Computed values

- In3GaTe2Se2 [P3m1], -0.5% biaxial strain in the (0001) plane: PBE+D3(BJ) electron effective mass 0.06 mₑ